First-principles data

- MnPtAu (space group Imm2, No. 44): PBE volume 15.9 Å3/atom
- MgMn3Te4 (space group Pmma, No. 51): r2SCAN+rVV10 volume 24.6 Å3/atom
- Cs2ZnMnF6 (space group Fm-3m, No. 225): r2SCAN bulk modulus 75 GPa
- Os3Rh (space group Pm-3m): PBE enthalpy of formation 0.11 eV atom⁻¹
- imiterite (Ag2HgS2) (space group P2_1/c, No. 14): HSE06 calculated direct band gap 1.44 eV
- K2PdBr3F3 (space group P3m1, No. 156): r2SCAN+rVV10 volume 23.8 Å3/atom
- K3W2Cl9 (space group R3): r2SCAN+U enthalpy of formation -1.57 eV atom⁻¹; vs experimental value: K3W2Cl9 (P63/m): formation enthalpy = -2355 kJ/mol (298 K, combustion and solution calorimetry)
- RbNa2ScF6 (space group R3, No. 146): HSE06 calculated bandgap energy 9.00 eV
- NaMnAs (space group P4/nmm, No. 129), spins: c: r2SCAN with spin-orbit coupling E_inv (r2SCAN, negative for inverted bands) 1.31 eV
- FeCoSn (space group P6_3/mmc, No. 194): PBE enthalpy of formation 0.13 eV atom⁻¹
- KNaS2O7 (space group C2, No. 5): HSE06 calculated bandgap energy 7.15 eV
- BaHAt (space group Pnma, No. 62): r2SCAN+rVV10 magnetic moment per atom 0.00 μB per atom
- Co2Pt2Zn (space group Immm, No. 71): PBE calculated density 14.09 g/cm^3, decomposition energy (negative if stable) 82 meV per atom, cohesive energy of the solid 4.64 eV atom⁻¹, density of states at the Fermi level 0.91 per eV per atom
- LiScZnP2 (space group P3m1, No. 156): r2SCAN bulk modulus 84 GPa
- Cs3PS3 (space group P2_13, No. 198): HSEsol enthalpy of formation -1.07 eV atom⁻¹
- Ca2GdSiBr3 (space group P4/mmm, No. 123): r2SCAN volume 29.6 Å3/atom
- FeBe5 (space group F-43m, No. 216): r2SCAN modulus of rigidity 122 GPa, Young's modulus E 280 GPa
- La2SeS2 (space group Pnma, No. 62): HSE06 enthalpy of formation -2.39 eV atom⁻¹
- CsCuCl2 (space group Amm2, No. 38): r2SCAN+rVV10 calculated direct band gap 3.33 eV
- LiB2F7 (space group P-1, No. 2): r2SCAN calculated density 2.24 g/cm^3, cohesive energy of the solid 5.11 eV atom⁻¹
- AcOI2 (space group C2/m, No. 12): r2SCAN+rVV10 enthalpy of formation -2.30 eV atom⁻¹
- Li2SiTeO6 (space group P-31c, No. 163): HSE06 calculated direct band gap 5.55 eV
- Ca2Eu2Bi2O (space group I4/mmm, No. 139): r2SCAN+rVV10 (remark: the magnetic order is undecided) magnetic moment per atom 2.00 μB per atom
- HoCr2B6 (space group Immm, No. 71): PBE (remark: 4f moments left out) magnetic moment per atom 0.00 μB per atom